Calculated properties

4H-SiC, Al$_\text{Si}$-B$_\text{C}$ pair, in its lowest form at each charge | HSE (remark: not checked against measurements) | lowest principal value of the elastic dipole (positive if it expands the crystal) (charge +4, Fermi level at the valence band top): -10.0 eV | middle principal value of the elastic dipole (positive if it expands the crystal) (charge +4, Fermi level at the valence band top): 5.9 eV | highest principal value of the elastic dipole (positive if it expands the crystal) (charge +4, Fermi level at the valence band top): 5.9 eV